Within r2SCAN, RhSF [No. 14] is found to have a m_e*[010] of 1.1 mₑ, an effective mass of electrons at an angle of 12° to the crystallographic c axis of 1.2 mₑ and a m_e* (12° from a*) of 2.3 mₑ.
NbV6Ru5 [No. 65] was studied in r2SCAN, where its magnetic moment per atom equals 0.2 μB per atom.
PtAu5 [Cmmm] was studied in r2SCAN, where its ΔE_f equals 0.0 eV/atom.
Within r2SCAN, Y3PdAu2In3 [No. 189] is found to have a N(E_F) of 0.43 per eV per atom.